Formula & Method & Remark & C-C distance in the transition state (breaking bond) [Å] & Magnitude of the transition state's imaginary frequency (rigid slab) [cm-1] & Net Bader charge on the adsorbate in the transition state [e] & Zero-point correction to the forward barrier [eV] \\
\hline
decomposition of adsorbed CHCCH to adsorbed CHC and adsorbed CH on the Rh(211) surface & rev-vdW-DF2 & DFT didn't follow the whole path & 1.87 & 163 & -0.66 & -0.06 \\
cyclo[CCCHCH(O)CHCH]* → CCHCH(O)CHCHC* on Ru(10$\bar{1}$5) & rev-vdW-DF2 & - & 1.95 & 363 & -1.53 & -0.09 \\
scission of surface-bound CHC into surface-bound CH and a carbon adatom on Mo(110) & rev-vdW-DF2 & - & 2.05 & 426 & -1.65 & -0.07 \\
cyclo[C(CH$_3$)(O)CHCHCHCH]* → CH$_3$C(O)CHCHCHCH* on Ir(211) & rev-vdW-DF2 & - & 2.08 & 426 & -0.49 & -0.09 \\